r2SCAN predicts that YCrO3 (Pnma) (-2% biaxial strain in the (100) plane) (remark: not the ground state) has a longest distance from Y to its first shell of neighbours of 2.585 Å and a strain normal to the (100) plane of 1.779 %. PBEsol gives YScAlN3 (Imm2) (+2.4% uniaxial strain along [001]) a longest distance from Y to its first shell of neighbours of 2.397 Å and a mean transverse strain of -0.506 %. r2SCAN gives Y6ScInN8 (C2/m) (+1.5% uniaxial strain along [100]) a longest distance from Y to its first shell of neighbours of 2.458 Å and a mean transverse strain of -0.283 %.